| crystal | symmetry | system | expt. | method | result |
|---|---|---|---|---|---|
| BeCd₄S₅ | I4̄ | under 0.5 GPa pressure | - | HISS+SOC | theoretical lowest direct bandgap 3.072 eV |
| ordered CsNaS₀.₅Te₀.₅ | P4mm | - | - | AM05 | theoretical lowest direct bandgap 2.200 eV |
| Al3SnCu2 | Fmm2 | - | - | r²SCAN | cell volume per atom 15.8 Å³/atom |
| MnCo2Al | Fm-3m | +1.2% biaxial strain in the (111) plane | unstrained MnCo2Al (Fm-3m): a = 5.756 Å (bulk) | r²SCAN | unit-cell edge length a 5.699 Å; D_calc 7.172 g cm⁻³; average distance from each atom to its closest neighbor 2.441 Å; minimum first-shell distance around Al 2.441 Å; longest Al–X distance (X = first-shell neighbor) 2.476 Å; relative change in the (111) interplanar spacing -0.436 % |